Simulation summary

Within MS2, NaY2AgSe4 (space group P2/m, #10) (under 4 GPa pressure) is found to have a calculated band-gap energy of 1.63 eV.
Ta3Cr (space group P4/mmm) (+1% biaxial strain in the (100) plane) was studied in HSE, where its calculated band-gap energy equals 0.00 eV.
Within GGA-PBEsol, LiAgCl2 (space group P-4m2) is found to have a calculated band-gap energy of 2.44 eV.
InGaBSb3 (space group Imm2, #44) was studied in LAK, where its electronic DOS in a window of about ±0.2 eV centered on the Fermi energy equals 0.024 states/eV per atom.